{"compound": "CoSeS (001)", "space_group": "P213", "system": "5.6-Å-thick slab", "method": "PBEsol+SOC", "E_vac − E_CBM [eV]": 4.61}
{"compound": "Ba3ZnN2O (110)", "space_group": "P4/mmm", "system": "14.4-Å-thick slab", "method": "WC", "E_vac − E_CBM [eV]": 2.07}
{"compound": "ScIn2GaN4 (010)", "space_group": "C2/m", "system": "6.4-Å-thick slab", "method": "r²SCAN", "E_vac − E_CBM [eV]": 4.25}
{"compound": "Cs2CdAsH (010)", "space_group": "P21/m", "system": "6.7-Å-thick slab", "method": "r²SCAN", "E_vac − E_CBM [eV]": 1.28}
{"compound": "Ag2GeSSe2", "space_group": "Cmc21", "system": "(010) surface, 10.7 Å film", "method": "r²SCAN", "E_vac − E_CBM [eV]": 4.58}
{"compound": "Sc2CrF8", "space_group": "C2/m", "system": "(110) surface, 10.2 Å film", "method": "r²SCAN", "E_vac − E_CBM [eV]": 4.15}
{"compound": "YCuOSe (100)", "space_group": "P4/nmm", "system": "5.8-Å-thick slab", "method": "r2SCAN+D3(BJ)-ATM", "E_vac − E_CBM [eV]": 2.68}
{"compound": "RbSbF3Br (010)", "space_group": "P-1", "system": "20.4-Å-thick slab", "method": "r²SCAN", "E_vac − E_CBM [eV]": 1.89}
{"compound": "CdHgZn3Te5", "space_group": "R3m", "system": "(11-20) surface, 4.4 Å film", "method": "PBEsol", "E_vac − E_CBM [eV]": 3.34}
{"compound": "Na5HCl4 (100)", "space_group": "I4/mmm", "system": "5.9-Å-thick slab", "method": "HSE06", "E_vac − E_CBM [eV]": 1.59}
{"compound": "Ca3SnSe4", "space_group": "P4/mmm", "system": "(110) surface, 8.8 Å film", "method": "PBEsol", "E_vac − E_CBM [eV]": 3.13}
{"compound": "Cd2ZnS3", "space_group": "P63mc", "system": "(10-10) surface, 3.5 Å film", "method": "r²SCAN", "E_vac − E_CBM [eV]": 3.41}
{"compound": "BaCuSb (11-20)", "space_group": "P63/mmc", "system": "9.1-Å-thick slab", "method": "N12-SX", "E_vac − E_CBM [eV]": 2.12}
{"compound": "Tl2ZrBr6", "system": "(001)-oriented film, slab thickness of about 12 Å, surface indexed in the ordered cell", "method": "N12-SX", "E_vac − E_CBM [eV]": 3.38}
{"compound": "InAl2AsSb2 (010)", "space_group": "Imm2", "system": "19.4-Å-thick slab", "method": "r2SCAN+rVV10", "E_vac − E_CBM [eV]": 4.23}
{"compound": "Mg2SiO4 (010)", "space_group": "Fddd", "system": "4.7-Å-thick slab", "method": "HSE06", "E_vac − E_CBM [eV]": 3.17}